r2SCAN meta-GGA run on Ba₂TaNb₄O₉ (P4/mmm, no. 123) finished: N_5d(EF) of Ba in states/(eV·Ba atom) = 0.021, N_5d(EF) of Ta in states/(eV·Ta atom) = 0.40, N_4d(EF) of Nb in states/(eV·Nb atom) = 0.36, N_2p(EF) of O in states/(eV·O atom) = 0.026
r2SCAN meta-GGA run on Rb₂MgPd₂O₆ (C2/m, no. 12) finished: Vzz(Rb) = -12.7 ×10²¹ V/m², η of the EFG at Rb = 0.02, magnitude of the Rb quadrupole coupling constant = 41.1 MHz, highest NQR transition frequency for Rb = 20.5 MHz, Vzz(Mg) = 1.40 ×10²¹ V/m², η of the EFG at Mg = 0.10
r2SCAN meta-GGA run on AcAgO2 (P63/mmc) finished: average volume per atom = 21.2 Å³ per atom
r2SCAN+U run on Mg3Cr3O8 (R-3m) finished: ε2^inter(3 eV) = 0.15, ε2^inter(5 eV) = 1.5
r2SCAN+U+rVV10 run on FeW₂Cl₁₀ (C2/c, no. 15) finished: average volume per atom = 24.3 Å³ per atom
r2SCAN shifted to the HSE06 gap run on K2LaNb5O15 (P4/mbm) finished: refractive index n (λ → ∞) = 2.21, ε_inf = 4.89, 589 nm refractive index = 2.30, optical birefringence (λ → ∞) = 0.028, Δn(589 nm) = 0.038, V-number = 19
r2SCAN+rVV10 run on C₁₀H₁₆CaCuO₁₀ (P-1, no. 2) finished: H–O nearest-neighbor distance = 0.97 Å, H–C nearest-neighbor distance = 1.09 Å, C–O nearest-neighbor distance = 1.23 Å, shortest C–C bond length = 1.52 Å, Cu–O nearest-neighbor distance = 1.91 Å, Ca–O nearest-neighbor distance = 2.33 Å
r2SCAN meta-GGA run on Ba₃Rh₄Si₁₆ (I4/mmm, no. 139) finished: ε2^inter(0.5 eV) = 85, ε2^inter(0.75 eV) = 60, ε2^inter(1 eV) = 40, ε2^inter(1.25 eV) = 24, ε2^inter(1.5 eV) = 18, ε2^inter(2 eV) = 17
r2SCAN + SOC run on ordered Rb₀.₅K₀.₅BH₄ (R-3m, no. 166) finished: r²SCAN energy gap with spin-orbit interaction = 6.51 eV
r2SCAN meta-GGA run on SrYGa (Pnma, no. 62) finished: Vzz(Sr) = -1.99 ×10²¹ V/m², η of the EFG at Sr = 0.76, magnitude of the Sr quadrupole coupling constant = 14.7 MHz, highest NQR transition frequency for Sr = 2.33 MHz, Vzz(Y) = 3.40 ×10²¹ V/m², η of the EFG at Y = 0.03
r2SCAN meta-GGA run on LaZrTa₃O₁₁ (C2, no. 5) finished: a-axis hole effective mass = 0.98 m_0, hole effective mass along [010] = 1.8 m_0, effective hole mass along the ab-plane normal = 22 m_0
r2SCAN meta-GGA run on GaCrS₃ (C2/c, no. 15) finished: magnetization M = 0.00 μB/atom